First-principles data

gaseous NbF4Cl (name: chlorotetrafluoroniobium) was studied in ωB97M-V//ωB97X-D3(BJ), where its Cl 3p share of the orbital emptied by vertical ionization equals 86 %, its F 2p share of the orbital emptied by vertical ionization equals 11 % and its root-mean-square radius of the orbital emptied by vertical ionization equals 1.4 Å. Within HSE06, the Ga_Si-V_Si complex in Si (overall spin moment 0 μB when the defect charge is +1, 1 μB when it is 0) (remark: such values missed their lab check) is found to have a relaxation energy (charge +1, from the geometry of charge 0) of 0.16 eV, a Huang Rhys factor (charge +1, from the geometry of charge 0) of 12, an effective phonon energy (charge +1, along the +1/0 configuration coordinate) of 14 meV, a relaxation energy (charge 0, from the geometry of charge +1) of 0.17 eV, a Huang Rhys factor (charge 0, from the geometry of charge +1) of 14 and an effective phonon energy (charge 0, along the +1/0 configuration coordinate) of 12 meV. Within r2SCAN, the Al_Ga-Sn_In complex in ZnGaInO4 [P2/m] (Ga and Zn ordered in rows, charge +1, on the In site with 6 O at 2.17 to 2.23 Å, atom: Al with 5 O at 1.80 to 2.05 Å, part of the defect) is found to have a Bader charge of Al (ground state) of 2.50 e. Within harmonic transition-state theory on RPBE//rev-vdW-DF2, the reaction SiBr3N(CH3)2* → SiBr2N(CH3)2* + Br* on Si-terminated tetragonal WSi2(112) (remark: the reactant is unbound in this method, so this means little) is found to have a log10 of the forward rate constant in s⁻¹ (200 °C) of 6.2, a log10 of the forward rate constant in s⁻¹ (300 °C) of 7.3 and a log10 of the forward rate constant in s⁻¹ (400 °C) of 8.2. the surface reaction SiF3CH3* → SiF2CH3* + F* on the Ni-terminated δ-Ni2Si(100) surface (axes b < a < c) was studied in harmonic transition-state theory on rev-vdW-DF2 (remark: this method missed its lab check on barriers; the saddle is mainly another motion than the bond's breaking), where its log10 of the forward rate constant in s⁻¹ (200 °C) equals 1.1, its log10 of the forward rate constant in s⁻¹ (300 °C) equals 3.0, its log10 of the forward rate constant in s⁻¹ (400 °C) equals 4.4, its log10 of the backward rate constant in s⁻¹ (300 °C, per site at unit coverages) equals 4.2 and its log10 of the reaction probability per collision from the gas (300 °C) equals -9.4. Within LAK + Boltzmann transport with a constant mean free path, Sn4Ir4Sr3 [I-43m] (cell and coordinates from the r²SCAN meta-GGA) (remark: not checked against measurements) is found to have a transverse orbital magnetoresistance Δρ/ρ (averaged over three axes, with field times mean free path at 100 T nm) of 2.2 %, a transverse orbital magnetoresistance Δρ/ρ (averaged over three axes, with field times mean free path at 1000 T nm) of 75 %, a longitudinal orbital magnetoresistance Δρ/ρ (averaged over three axes, with field times mean free path at 100 T nm) of 1.5 % and a longitudinal orbital magnetoresistance Δρ/ρ (averaged over three axes, with field times mean free path at 1000 T nm) of 28 %. gaseous PdF4⁺ (doublet, in loosely held pieces, cation of: palladium tetrafluoride) was studied in PBE0-D3(BJ)//ωB97X-D3(BJ) (remark: a ground state's spin is unsure), where its electronic energy of the quartet relative to the doublet equals -0.47 eV. Within r2SCAN+rVV10, trimethylaluminium adsorbed on a full inhibitor layer of acetic acid (bound by AcOH → C2H3O2* + ½ H2; 7.6 per nm²) on clean Ru(0001) surface (simulation cell cross-section 1.57 nm²) (remark: not checked against measurements; the inhibitors move aside, over an unknown barrier) is found to have a molecular adsorption energy (negative if bound) of -0.83 eV.